Calculated properties

Within DFT (r2SCAN), N on O's site with added H near the interface of amorphous Al2O3 on amorphous InGaZn4O7 (2.2 Å into the amorphous InGaZn4O7 from interface 1) (remark: one site in one model; a metastable level in HSE06; the glass itself may hold the carrier; the passivant doesn't stay bonded at the defect; includes a wider rearrangement of the stack; an unsure charge correction; the same calculation in HSE06 missed its lab check) is found to have a +4/+3 trap level above the valence band edge of amorphous InGaZn4O7 of 0.52 eV.
Within hybrid DFT (HSE06), interstitial O near the a-HfO2/a-InGaZn4O7 interface (0.5 Å inside a-InGaZn4O7 from interface 1, coordinated by 2 O (q = +2) or by 2 Hf and 1 Zn (q = -2)) (remark: one site in one model; includes a wider rearrangement of the stack; the defect moves or rebonds away from this site; this method missed its lab check) is found to have a 0/-2 trap level above the valence band edge of amorphous InGaZn4O7 of 1.95 eV, an energy from the 0/-2 transition level up to the amorphous InGaZn4O7 CBM of 0.52 eV, a 0/-2 trap level above the valence band edge of amorphous HfO2 of 1.69 eV and an energy from the 0/-2 transition level up to the amorphous HfO2 CBM of 3.87 eV.